Computed values

formula, symmetry, system, theory, remark, result
Lu2Sc6SbAs7, Imm2, +2% uniaxial strain along [010], r²SCAN, -, energy relative to the unstrained structure 4.110 meV/atom; σ_uniaxial (tensile > 0) 3.154 GPa
C10H8P3O6V, C2, -, LDA, doubtful: it includes the strain energy of another functional's geometry, ΔH_f -0.42 eV atom⁻¹
V12PbAs3, Fm-3, -, r²SCAN, -, volume 13.7 Å³/atom
PbZnTe2, P3m1, -, LDA, without LO-TO splitting, highest-frequency Γ mode without LO–TO splitting 198 1/cm
Hf4TeS, Pmma, -, r2SCAN-L, -, density of states within about 0.4 eV of the Fermi energy 0.472 states/eV per atom
SiGe7, P-4m2, at 1.5 GPa, GGA-PBEsol, doubtful: the gap is so narrow that the bands may be inverted, electron effective mass m* 0.11 m0
OsB2, Pmmn, on the lattice of FeB2, GGA-PBEsol, -, density of states within about 0.2 eV of the Fermi energy 0.263 states/eV per atom
MgLa2Cu3Al4, P-4m2, -, GGA-PBEsol, -, Hill-averaged shear modulus G_H 35.43 GPa; Young's modulus (Voigt–Reuss–Hill average) 92.55 GPa; C11 117.6 GPa; C12 57.48 GPa; C13 65.93 GPa; C33 102.6 GPa